{"compound": "Ta3Si", "space_group": "Pnma, #62", "system": "no spin", "method": "r2SCAN+rVV10", "average volume per atom [A^3/atom]": 16.6}
{"compound": "YFe10Ge2", "space_group": "Immm", "system": "double counting: fixed, kelvin: 1200", "method": "PBEsol+DMFT at 1200 K with a fixed double counting", "magnetic-ion character at the poorer band edge in DMFT, set to 0 if gapless or if a wide band determines the gap [%]": 0.00}
{"compound": "Ir3Cu5", "space_group": "Cmmm, #65", "method": "r2SCAN meta-GGA", "maximum local magnetic moment [Bohr magnetons]": 0.80, "magnetic polarization J [T]": 0.26, "magnitude of the spin polarisation P at the Fermi energy [%]": 14, "energetic preference for ferromagnetism over the lowest-lying alternative ordering [meV per magnetic atom]": 8}
{"compound": "Mg2Pd6Ag", "space_group": "P42/mnm, #136", "method": "r2SCAN meta-GGA", "magnetization M [μB/atom]": 0.00}
{"compound": "TaNb4Fe4P4", "space_group": "I4/m", "system": "(121) surface", "method": "r2SCAN meta-GGA", "workfunction [eV]": 4.20}
{"compound": "NaVSO3F4", "space_group": "P21/m", "method": "r2SCAN+U", "average volume per atom [A^3/atom]": 15.1}
{"compound": "InV2O6", "space_group": "P21/m, #11", "method": "r2SCAN meta-GGA", "magnetization M [μB/atom]": 0.11}
{"compound": "Ta4CrSi3", "space_group": "I4/mcm, #140", "method": "r2SCAN meta-GGA", "shear modulus G [GPa]": 139, "Young's modulus [GPa]": 344}
{"compound": "La2BiS5", "space_group": "P-1, #2", "method": "r2SCAN+rVV10", "calculated smallest direct band-gap energy Eg,dir [eV]": 1.82}
{"compound": "PaSn", "space_group": "Immm", "method": "r2SCAN+rVV10", "maximum local magnetic moment [Bohr magnetons]": 0.82, "magnetic polarization J [T]": 0.00, "magnitude of the spin polarisation P at the Fermi energy [%]": 0.00, "energetic preference for ferromagnetism over the lowest-lying alternative ordering [meV per magnetic atom]": -16}
{"compound": "Co2Al2S5", "space_group": "P3m1", "method": "r2SCAN+rVV10", "average volume per atom [A^3/atom]": 18.5}
{"compound": "Zr7O10(NO)F9", "space_group": "P3c1, #158", "method": "HSE06 hybrid DFT", "calculated smallest direct band-gap energy Eg,dir [eV]": 1.39, "ρ_calc [g/cm3]": 4.32, "formation energy ΔEcp relative to the most competing phases [meV atom⁻¹]": 184}
{"compound": "Cs4(OH)I3", "space_group": "P4mm", "method": "AFQMC on cohesion (with the RPA's size correction)", "AFQMC cohesive energy [eV atom⁻¹]": 3.02, "correlation fraction of the cohesive energy (E_coh^corr/E_coh) [%]": 33}
{"compound": "Pb3TiO6", "space_group": "Cmc21, #36", "method": "r2SCAN+rVV10", "ρ_calc [g/cm3]": 8.36, "formation energy ΔEcp relative to the most competing phases [meV atom⁻¹]": 113, "E_coh [eV atom⁻¹]": 4.90}
{"compound": "Ti8C5", "space_group": "R-3m", "method": "PBEsol+DMFT at 600 K with a fixed double counting", "magnetic-ion character at the poorer band edge in DMFT, set to 0 if gapless or if a wide band determines the gap [%]": 0.00}
{"compound": "Pd3V2O10", "space_group": "P42/mnm, #136", "method": "r2SCAN+rVV10", "remark": "the magnetic order is undecided", "magnetization M [μB/atom]": 0.00}
{"compound": "Bi2Sn2Te5", "space_group": "P-3m1, #164", "method": "r2SCAN+rVV10", "bulk modulus B0 [GPa]": 34}
{"compound": "HfTi4N", "space_group": "C2/c, #15", "method": "r2SCAN meta-GGA", "average volume per atom [A^3/atom]": 15.8}
{"compound": "Mn6Cu2Ga", "space_group": "I4/mmm, #139", "method": "r2SCAN meta-GGA", "ΔHf [eV atom⁻¹]": -0.14}
{"compound": "Ba2Nb2O5", "space_group": "P4/mmm", "method": "r2SCAN meta-GGA", "magnetization M [μB/atom]": 0.00}
{"compound": "Rb6Co2O7", "space_group": "P21/c, #14", "method": "r2SCAN meta-GGA", "ΔHf [eV atom⁻¹]": -1.47}
{"compound": "cobalt monophosphide (CoP)", "space_group": "P63/mmc, #194", "measured": "CoP (orthorhombic, Pnma): formation enthalpy = -30 kcal/mol (298 K)", "method": "r2SCAN+rVV10", "ΔHf [eV atom⁻¹]": -0.44}
{"compound": "KAu3Te2", "space_group": "P-3m1, #164", "method": "r2SCAN+rVV10", "shear modulus G [GPa]": 9, "Young's modulus [GPa]": 23}
{"compound": "Al3SbTe3", "space_group": "R3m, #160", "method": "HSE06 hybrid DFT", "calculated band gap [eV]": 1.43}
{"compound": "Cs3ZnInSn3", "space_group": "P21/m, #11", "method": "r2SCAN meta-GGA", "ρ_calc [g/cm3]": 4.38, "formation energy ΔEcp relative to the most competing phases [meV atom⁻¹]": 9, "E_coh [eV atom⁻¹]": 2.27}
{"compound": "Fe3CrO8", "space_group": "Cmmm", "system": "(010) surface", "method": "r2SCAN meta-GGA", "specific surface energy [J/m²]": 0.31}
{"compound": "SbAsSe4", "space_group": "P-3m1, #164", "method": "r2SCAN+rVV10", "magnetization M [μB/atom]": 0.00}
{"compound": "Nb2MoO6", "space_group": "P21/c, #14", "method": "r2SCAN meta-GGA", "maximum local magnetic moment [Bohr magnetons]": 0.94, "magnetic polarization J [T]": 0.00, "energetic preference for ferromagnetism over the lowest-lying alternative ordering [meV per magnetic atom]": -115}
{"compound": "LiAl(SeO4)2", "space_group": "C2, #5", "method": "r2SCAN meta-GGA", "ΔHf [eV atom⁻¹]": -1.41}
{"compound": "MnGaSi", "space_group": "Fdd2, #43", "method": "r2SCAN meta-GGA", "ρ_calc [g/cm3]": 6.58, "E_coh [eV atom⁻¹]": 3.66}
{"compound": "CaCu2O3", "space_group": "C2/c, #15", "method": "r2SCANh", "calculated smallest direct band-gap energy Eg,dir [eV]": 2.37, "ρ_calc [g/cm3]": 5.21, "formation energy ΔEcp relative to the most competing phases [meV atom⁻¹]": 44}
{"compound": "(100) Mn2NiSb surface", "space_group": "Pmn21, #31", "method": "r2SCAN meta-GGA", "workfunction [eV]": 4.17}